Calculated properties

An In atom (neighbours O at 2.05, 2.08, 2.09, 2.11 and 2.30 Å; nearest metal Zn at 3.06 Å; 4.64 Å from the defect) at an O vacancy (charge +1; the missing O was bonded to 2 In, 1 Ga and 1 Zn; nearest metals In at 1.8 Å, In at 2.1 Å, Ga at 2.1 Å, Zn at 2.7 Å and In at 3.1 Å) in amorphous InGaZnO4 was studied in LAK on r2SCAN geometries (remark: a learned potential made the glass), where its s-projected atomic spin population (PAW sphere) equals 0.005 electrons, its p-electron spin moment of the atom within its PAW sphere equals 0.006 electrons and its d spin density integrated over the atom's PAW sphere equals 0.002 electrons.